Relaxed structures from a DFT study of the reaction H2O(g) → OH* + H* (dissociative adsorption) at facing atoms of two dimer rows (bare Si and bare Si) on clean Si(001)-2×1

They can include metastable forms, forms that only their symmetry keeps from distorting, and reference structures, such as a clean host or a free molecule. Many lattices were held, and may come from another functional. Learned potentials proposed many of the starting structures, and made any amorphous part.

A slab (34 H, 1 O and 112 Si atoms), relaxed in r2SCAN+rVV10 with the first 64 atoms held:
147
Lattice="15.3748 0 0 0 15.3748 0 0 0 25" pbc="T T F"
H 1.922 0.789 6
H 5.766 0.789 6
H 9.609 0.789 6
H 13.453 0.789 6
H 1.922 3.055 6
H 5.766 3.055 6
H 9.609 3.055 6
H 13.453 3.055 6
H 1.922 4.633 6
H 5.766 4.633 6
H 9.609 4.633 6
H 13.453 4.633 6
H 1.922 6.899 6
H 5.766 6.899 6
H 9.609 6.899 6
H 13.453 6.899 6
H 1.922 8.476 6
H 5.766 8.476 6
H 9.609 8.476 6
H 13.453 8.476 6
H 1.922 10.742 6
H 5.766 10.742 6
H 9.609 10.742 6
H 13.453 10.742 6
H 1.922 12.32 6
H 5.766 12.32 6
H 9.609 12.32 6
H 13.453 12.32 6
H 1.922 14.586 6
H 5.766 14.586 6
H 9.609 14.586 6
H 13.453 14.586 6
Si 1.922 1.922 6.968
Si 5.766 1.922 6.968
Si 9.609 1.922 6.968
Si 13.453 1.922 6.968
Si 1.922 5.766 6.968
Si 5.766 5.766 6.968
Si 9.609 5.766 6.968
Si 13.453 5.766 6.968
Si 1.922 9.609 6.968
Si 5.766 9.609 6.968
Si 9.609 9.609 6.968
Si 13.453 9.609 6.968
Si 1.922 13.453 6.968
Si 5.766 13.453 6.968
Si 9.609 13.453 6.968
Si 13.453 13.453 6.968
Si 0 1.922 8.327
Si 3.844 1.922 8.327
Si 7.687 1.922 8.327
Si 11.531 1.922 8.327
Si 0 5.766 8.327
Si 3.844 5.766 8.327
Si 7.687 5.766 8.327
Si 11.531 5.766 8.327
Si 0 9.609 8.327
Si 3.844 9.609 8.327
Si 7.687 9.609 8.327
Si 11.531 9.609 8.327
Si 0 13.453 8.327
Si 3.844 13.453 8.327
Si 7.687 13.453 8.327
Si 11.531 13.453 8.327
Si 3.861 0 9.685
Si 7.623 0 9.681
Si 11.546 0 9.686
Si 15.313 0.001 9.68
Si 3.898 3.842 9.681
Si 7.67 3.84 9.681
Si 11.581 3.842 9.683
Si 15.358 3.842 9.684
Si 3.867 7.688 9.681
Si 7.635 7.688 9.68
Si 11.556 7.687 9.677
Si 15.318 7.688 9.678
Si 3.898 11.532 9.683
Si 7.67 11.534 9.683
Si 11.582 11.532 9.684
Si 15.362 11.531 9.687
Si 1.892 0.001 10.938
Si 9.575 -0.001 10.939
Si 1.946 3.848 10.949
Si 1.897 7.69 10.934
Si 9.594 7.687 10.933
Si 9.629 3.846 10.954
Si 1.949 11.522 10.957
Si 9.63 11.529 10.954
Si 5.74 -0.001 11.142
Si 13.428 -0.001 11.138
Si 5.791 3.833 11.125
Si 13.474 3.835 11.128
Si 5.749 7.688 11.133
Si 13.434 7.687 11.131
Si 5.79 11.539 11.129
Si 13.476 11.538 11.13
Si 1.928 1.921 12.269
Si 9.608 1.917 12.27
Si 1.949 5.779 12.26
Si 9.638 5.777 12.264
Si 1.958 9.592 12.279
Si 9.639 9.597 12.264
Si 1.925 13.458 12.268
Si 9.609 13.457 12.272
Si 13.458 1.919 12.546
Si 5.754 5.75 12.52
Si 13.432 5.756 12.523
Si 5.752 9.622 12.529
Si 13.435 9.617 12.527
Si 13.46 13.454 12.547
Si 5.771 1.921 12.55
Si 5.77 13.454 12.551
Si 7.787 5.798 13.748
Si 7.79 9.576 13.748
Si 0.109 1.804 13.804
Si 7.795 1.802 13.811
Si 3.745 2.023 13.805
Si 11.431 2.015 13.796
Si 3.735 5.706 13.773
Si 11.422 5.696 13.79
Si 0.086 5.799 13.753
Si 0.088 9.569 13.763
Si 3.743 9.67 13.803
Si 11.423 9.678 13.79
Si 3.743 13.355 13.803
Si 11.433 13.358 13.797
Si 0.111 13.565 13.804
Si 7.795 13.572 13.812
Si 2.851 0.001 14.543
Si 10.545 -0.001 14.539
Si 1.028 3.816 14.526
Si 8.72 3.809 14.522
Si 1.033 11.555 14.532
Si 8.72 11.565 14.524
Si 0.829 7.681 14.925
Si 10.852 7.686 14.883
Si 3.247 7.683 14.965
Si 8.471 7.687 14.988
Si 10.932 3.849 15.216
Si 3.245 3.866 15.22
Si 3.246 11.52 15.228
Si 10.932 11.525 15.216
Si 8.321 0 15.272
Si 0.624 15.373 15.266
H 7.919 7.686 16.37
O 3.892 7.732 16.488
H 3.832 6.923 17.007
